Simulation summary

Compound & Space group & Case & Functional & Remark & Spin-up residual resistivity (spin parallel to the initial moments) [μΩ-cm] & Spin-resolved residual resistivity for spin opposite to the starting magnetization [μΩ-cm] \\
\hline
Ni3Al & Pm-3m & antisite disorder, long-range order parameter 0.90, where 1 is ordered and 0 random, begun with parallel moments, atoms at rest, averaged over directions & LDA + Kubo-Greenwood on PBEsol geometries & not checked against measurements; spin-orbit coupling, which is left out, would probably raise it; functionals differ widely on it; any ferromagnetism of this host is weak, and may not be real & 95 & 130 \\